DFT results

Q: What does PBE give for CN2NbTa2 (Pm, No. 6) (+1.5% [010] uniaxial strain)?
A: The density of electronic states g(E) within roughly 0.2 eV on either side of the Fermi level is 0.230 states/eV per atom, the ΔE vs. the undeformed cell is 4.739 meV/atom and the stress along the uniaxial loading direction (positive for tension) is 8.488 GPa.